Relaxed structures from a DFT study of these cases:
- solid Fe(phen)2(CNS)2; molecular crystal
- gaseous Fe(phen)2(CNS)2

They can include metastable forms, forms that only their symmetry keeps from distorting, and reference structures, such as a clean host or a free molecule. Many lattices were held, and may come from another functional.

The crystal (FeC26H16N6S2, net moment 16 μB), relaxed in rev-vdW-DF2 with the lattice free:
{"group": "Pbcn", "cell": {"a": 13.231, "b": 9.877, "c": 16.986}, "sites": [["C", "8d", 0.0193, 0.1841, 0.4507], ["C", "8d", 0.0744, 0.1305, 0.0678], ["C", "8d", 0.0815, 0.0254, 0.1231], ["C", "8d", 0.0852, 0.3935, 0.6227], ["C", "8d", 0.0918, 0.0228, 0.3592], ["C", "8d", 0.1061, 0.1291, 0.4144], ["C", "8d", 0.1414, 0.4424, 0.3036], ["C", "8d", 0.1604, 0.338, 0.2513], ["C", "8d", 0.1777, 0.0384, 0.822], ["C", "8d", 0.2065, 0.1758, 0.4306], ["C", "8d", 0.2116, 0.3823, 0.895], ["C", "8d", 0.2236, 0.4921, 0.8405], ["C", "8d", 0.2395, 0.2009, 0.7363], ["Fe", "4c", 0, 0.1858, 0.75], ["H", "8d", 0.0273, 0.2682, 0.492], ["H", "8d", 0.0645, 0.4763, 0.3163], ["H", "8d", 0.0991, 0.2857, 0.2206], ["H", "8d", 0.1349, 0.3463, 0.9067], ["H", "8d", 0.1437, 0.1692, 0.041], ["H", "8d", 0.1554, 0.0173, 0.638], ["H", "8d", 0.215, 0.2598, 0.4721], ["H", "8d", 0.2228, 0.2825, 0.6949], ["N", "8d", 0.0011, 0.0264, 0.66], ["N", "8d", 0.0389, 0.3229, 0.6667], ["N", "8d", 0.1599, 0.1415, 0.7704], ["S", "8d", 0.1469, 0.4889, 0.5623]]}

A free molecule (26 C, 1 Fe, 16 H, 6 N and 2 S atoms, net moment 4 μB), relaxed in rev-vdW-DF2:
51
pbc="F F F"
H -4.663 1.514 -2.934
H -5.095 -0.556 -1.649
H 3.089 -4.202 -1.309
H 3.417 -4.423 1.133
H -3.224 3.565 -3.335
H -4.416 -2.138 0.22
H 2.372 -2.775 -3.289
H 3.266 -3.397 3.451
H -1.17 4.874 -2.702
H -2.767 -2.69 2.039
H 1.439 -0.582 -4.096
H 2.597 -1.42 4.859
H 0.366 3.966 -0.95
H -0.746 -1.256 2.326
H 0.748 1.137 -2.424
H 1.526 0.554 3.76
S 3.662 3.633 -1.684
S -1.622 1.343 4.839
C 2.742 3.046 -0.509
C -0.769 1.765 3.545
N 2.031 2.61 0.35
N -0.121 2.047 2.58
C -3.961 1.182 -2.166
C -4.199 0.039 -1.457
C 2.786 -3.397 -0.635
C 2.968 -3.519 0.714
C -2.537 3.203 -2.567
C -3.522 -1.529 0.377
C 2.065 -1.998 -2.585
C 2.808 -2.512 3.002
C -1.406 3.926 -2.219
C -2.613 -1.838 1.376
C 1.546 -0.792 -3.031
C 2.441 -1.424 3.779
C -2.804 1.987 -1.907
C -3.298 -0.397 -0.432
C 2.217 -2.21 -1.2
C 2.595 -2.465 1.61
C -0.54 3.427 -1.234
C -1.472 -1.036 1.54
C 1.154 0.177 -2.096
C 1.845 -0.309 3.173
C -1.876 1.559 -0.921
C -2.122 0.359 -0.183
C 1.801 -1.167 -0.331
C 1.994 -1.294 1.08
N -0.754 2.266 -0.606
N -1.215 0.024 0.772
N 1.256 -0.003 -0.778
N 1.608 -0.242 1.858
Fe 0.573 1.366 0.846

A free molecule (26 C, 1 Fe, 16 H, 6 N and 2 S atoms, net moment 4 μB), relaxed in rev-vdW-DF2:
51
pbc="F F F"
H -4.023 3.196 3.56
H -4.309 0.812 4.151
H 1.458 -2.971 -5.05
H 3.45 -3.631 -3.74
H -2.836 4.975 2.19
H -3.618 -1.612 3.815
H -0.729 -1.68 -5.185
H 4.776 -3.505 -1.579
H -1.058 5.515 0.496
H -2.109 -3.248 2.649
H -2.355 -0.133 -4.056
H 4.974 -2.549 0.738
H 0.347 3.649 -0.439
H -0.394 -2.387 1.034
H -1.848 0.688 -1.741
H 3.206 -0.957 1.559
S 3.143 1.364 -3.489
S 0.534 1.422 4.648
C 2.388 1.581 -2.091
C 1.11 1.068 3.194
N 1.811 1.707 -1.048
N 1.504 0.804 2.093
C -3.399 2.431 3.091
C -3.558 1.115 3.417
C 1.602 -2.596 -4.034
C 2.702 -2.96 -3.31
C -2.22 4.188 1.748
C -2.872 -1.273 3.092
C -0.549 -1.318 -4.17
C 4.017 -2.827 -1.181
C -1.239 4.487 0.813
C -2.039 -2.178 2.451
C -1.447 -0.462 -3.55
C 4.127 -2.3 0.097
C -2.417 2.848 2.134
C -2.747 0.101 2.812
C 0.615 -1.717 -3.484
C 2.91 -2.474 -1.978
C -0.454 3.456 0.279
C -1.08 -1.702 1.543
C -1.171 -0.003 -2.253
C 3.146 -1.418 0.57
C -1.586 1.868 1.533
C -1.754 0.486 1.873
C 0.804 -1.206 -2.173
C 1.959 -1.585 -1.415
N -0.614 2.176 0.628
N -0.935 -0.409 1.261
N -0.078 -0.358 -1.581
N 2.087 -1.061 -0.164
Fe 0.769 0.582 0.242
